First-principles data

When a freestanding 0.89-nm-thick (100)-oriented thin film of tantalum(IV) carbide (No. 225) (thickness of 4 atomic planes) is calculated with r2SCAN meta-GGA (remark: this method missed its lab check on elements' work functions), the work function is 3.44 eV. When a freestanding 0.47-nm-thick (110)-oriented thin film of hafnium disilicide (No. 63) (atomic layers: 8, termination: Si on both faces, as-cut spacing to next Si layer: 0.38 Å) is calculated with r2SCAN meta-GGA (remark: this method missed its lab check on elements' work functions), the work function is 4.93 eV. We ran r2SCAN meta-GGA on a freestanding 1.21-nm-thick (110)-oriented thin film of elemental rhodium (No. 225) (9-atomic-layer slab, ordered F adsorption on the top side at a coverage of 9.8 × 10¹⁴ atoms/cm²) (remark: this method missed its lab check on elements' work functions; magnetic here, unlike the bulk, perhaps spuriously) and found that its mean work function φ (upper and lower surfaces) is 5.90 eV. When Cl/Ru(101̄0) with 4.4 Cl atoms nm⁻² adsorbed on the originally clean surface (periodic surface cell, 0.92 nm² in area) is calculated with rev-vdW-DF2//r2SCAN+rVV10 (remark: its electronic state is in doubt; r2SCAN+rVV10 missed its lab check on level shifts; r2SCAN+rVV10's magnetism here may be an artefact), the work function Φ is 5.51 eV and the work function shift with respect to the unmodified surface is 0.50 eV. When a freestanding 1.86-nm-thick (110)-oriented thin film of ruthenium monosilicide (No. 221) (thickness of 9 atomic planes) is calculated with PBEsol on rescaled r2SCAN geometries (remark: this method missed its lab check on elements' work functions), the work function is 5.03 eV. We ran rev-vdW-DF2 on RuAl(110) slab with Al/Ru termination and an AlCl adsorbate layer (slab area 1.01 × 10⁻¹⁴ cm² per cell) and found that its surface work function at 1.0 adsorbates/nm² is 5.37 eV, its adsorbate Bader charge, averaged over the adlayer, at 1.0 adsorbates/nm² is 0.88 e, its surface work function at 7.9 adsorbates/nm² is 5.65 eV, its adsorbate Bader charge, averaged over the adlayer, at 7.9 adsorbates/nm² is 0.99 e, its surface work function at 8.9 adsorbates/nm² is 5.58 eV and its adsorbate Bader charge, averaged over the adlayer, at 8.9 adsorbates/nm² is 1.01 e. We ran rev-vdW-DF2 on a layer of adsorbed CH₃C on the Al/Cu-terminated (001) facet of η2-CuAl (lattice axes ordered b < c < a) (slab area 1.23 × 10⁻¹⁴ cm² per cell) (remark: the surface itself rearranges; at best metastable in rev-vdW-DF2) and found that its surface work function at 9.7 adsorbates/nm² is 3.90 eV and its adsorbate Bader charge, averaged over the adlayer, at 9.7 adsorbates/nm² is -1.59 e. When a free-standing 1.07 nm thick (111) film of ScAl (Pm-3m) (11 atomic layers, both faces Al-terminated) is calculated with r2SCAN meta-GGA (remark: this method missed its lab check on elements' work functions), the work function is 4.63 eV.